{"formula": "6H-silicon carbide", "sg": "P6_3mc", "case": "initial space group P63mc", "xc": "GFN1-xTB (tight binding)", "energy per atom referenced to the P3m1 structure [meV/atom]": -2.83}
{"formula": "cubic Mg3ZnO4", "sg": "Pm-3m", "xc": "GGA-PBE", "energy per atom referenced to the P3m1 structure [meV/atom]": -30.53}
{"formula": "cubic bismuth scandate", "sg": "Pm-3m", "xc": "revPBE", "remark": "doubtful: it includes the strain energy of another functional's geometry", "energy per atom referenced to the P3m1 structure [meV/atom]": 146.2}
{"formula": "NaCl-type zinc(II) sulfide", "xc": "r2SCAN meta-GGA", "energy per atom referenced to the P3m1 structure [meV/atom]": 313.8}
{"formula": "CuAu-ordered InGaSb2", "xc": "MS2", "energy per atom referenced to the P3m1 structure [meV/atom]": -13.79}
{"formula": "Pb2STe", "sg": "P4/mmm", "xc": "PET-MAD-S 1.6 (machine-learned potential)", "energy per atom referenced to the P3m1 structure [meV/atom]": 10.42}
{"formula": "6H-germanium carbide", "case": "initial space group P63mc, form 1", "xc": "LDA (VWN)", "remark": "doubtful: it includes the strain energy of another functional's geometry", "energy per atom referenced to the P3m1 structure [meV/atom]": -0.87}
{"formula": "2H-copper(I) aluminate", "xc": "GGA-PBEsol", "remark": "doubtful: it includes the strain energy of another functional's geometry", "energy per atom referenced to the P3m1 structure [meV/atom]": -476.1}
{"formula": "zinc-blende SiSn", "xc": "MS2", "remark": "doubtful: it includes the strain energy of another functional's geometry", "energy per atom referenced to the P3m1 structure [meV/atom]": 4.55}
{"formula": "zinc-blende SnGe", "xc": "DFT-LDA", "remark": "doubtful: it includes the strain energy of another functional's geometry", "energy per atom referenced to the P3m1 structure [meV/atom]": -52.87}
{"formula": "CuAu-I ordered InGaAs2", "sg": "P-4m2", "xc": "GGA-PBE", "energy per atom referenced to the P3m1 structure [meV/atom]": -17.50}
{"formula": "B2 titanium aluminide", "xc": "GGA-PBE", "remark": "doubtful: it includes the strain energy of another functional's geometry", "energy per atom referenced to the P3m1 structure [meV/atom]": -163.7}
{"formula": "rhombohedral CdHgSe2", "sg": "R3m", "xc": "GGA-PBE", "energy per atom referenced to the P3m1 structure [meV/atom]": -3.49}
{"formula": "zinc-blende SiGe", "sg": "F-43m", "xc": "WC", "energy per atom referenced to the P3m1 structure [meV/atom]": -4.50}
{"formula": "rhombohedral ReRu", "sg": "R-3m", "xc": "r2SCAN meta-GGA", "remark": "doubtful: it includes the strain energy of another functional's geometry", "energy per atom referenced to the P3m1 structure [meV/atom]": 120.6}
{"formula": "tetragonal Zn2SSe", "sg": "P-4m2", "xc": "GGA-PBE", "remark": "doubtful: it includes the strain energy of another functional's geometry", "energy per atom referenced to the P3m1 structure [meV/atom]": -6.12}
{"formula": "rhombohedral CdZnSe2", "sg": "R3m", "xc": "Stillinger-Weber (force field)", "energy per atom referenced to the P3m1 structure [meV/atom]": 0.00}
{"formula": "Cd2SeTe", "sg": "P-4m2", "xc": "r2SCAN meta-GGA", "energy per atom referenced to the P3m1 structure [meV/atom]": -4.53}
{"formula": "orthorhombic ScAlN2", "sg": "Pna2_1", "xc": "MACE-MPA-0 (machine-learned potential)", "energy per atom referenced to the P3m1 structure [meV/atom]": -32.50}
{"formula": "rhombohedral CoZnO2", "sg": "R-3m", "case": "initial space group C2/m", "xc": "DFT-LDA", "remark": "doubtful: it includes the strain energy of another functional's geometry", "energy per atom referenced to the P3m1 structure [meV/atom]": 74.49}
{"formula": "tetragonal ZrTiN2", "sg": "P4/mmm", "xc": "GGA-PBEsol", "remark": "doubtful: it includes the strain energy of another functional's geometry", "energy per atom referenced to the P3m1 structure [meV/atom]": 34.44}
{"formula": "B2 MgAg", "xc": "GGA-PBEsol", "remark": "doubtful", "energy per atom referenced to the P3m1 structure [meV/atom]": -187.1}
{"formula": "In2PAs", "sg": "P-4m2", "xc": "r2SCAN+D3(BJ)", "remark": "doubtful: it includes the strain energy of another functional's geometry", "energy per atom referenced to the P3m1 structure [meV/atom]": -2.04}
{"formula": "hexagonal HgMgSe2", "sg": "P6_3mc", "xc": "PBE+D3(BJ)", "remark": "doubtful: it includes the strain energy of another functional's geometry", "energy per atom referenced to the P3m1 structure [meV/atom]": 6.34}